Computed values

| Formula | Space group | System | Method | Remark | Result |
|---|---|---|---|---|---|
| CaMg2Ag3 | P4/mmm | - | r2SCAN | - | lattice constant a 3.431 Å; lattice constant c 10.36 Å; density 5.613 g/cm³; mean distance to the nearest neighbour 2.917 Å |
| Si3GeO8 | P-4 | - | r2SCAN | - | highest zone-centre vibration of the computed cell 1157 cm⁻¹; energy of mixing from SiO2 and GeO2 in the I-42d structure 9.712 meV/atom |
| Cr2Pt3 | I4/mmm | - | r2SCAN | doubtful: it relaxed to a cell whose proportions differ from the given one's by over 8% | density of states within about 0.2 eV of the Fermi level 0.941 states/eV per atom; spin polarisation near the Fermi level 66.68 %; largest spin moment on one atom 3.194 μB |
| AgHg2InTe2Se2 | Fmm2 | - | LAK | doubtful: it includes the strain energy of another functional's geometry | energy of mixing from AgHg2InSe4 and AgHg2InTe4 in the I-42m structure 11.36 meV/atom |
| SrLaIr4Ge4 | Cmmm | - | r2SCAN | - | elastic Debye temperature 328.8 K |
| MgBeC4 | Cmmm | - | AFQMC | - | cohesive energy 5.391 eV/atom |
| Sr2Fe2OS2Cl2 | I4/mmm | +2% uniaxial strain along [001] | PBEsol | - | calculated band gap 0.0 eV |
| Ir6Zn3ZrAl2 | Immm | +0.75% biaxial strain in the (100) plane | HSE06 | - | calculated band gap 0.0 eV |